Computed values

According to r2SCAN, HfPb3O8 [Immm, orthorhombic] has a density of 9.393 g/cm³, a mean distance to the nearest neighbour of 2.115 Å, a lattice constant a of 6.733 Å, a lattice constant b of 6.977 Å, a lattice constant c of 6.986 Å and a mean distance from Pb to its 6 nearest neighbours of 2.172 Å.

According to PBEsol, Mg2HgN2 [C2/m, monoclinic] has a shear modulus (Hill average) of 32.46 GPa, a Young's modulus (Hill average) of 85.16 GPa, a Poisson's ratio (Hill average) of 0.312, a longitudinal speed of sound in a polycrystal of 4.351 km/s and a transverse speed of sound in a polycrystal of 2.276 km/s.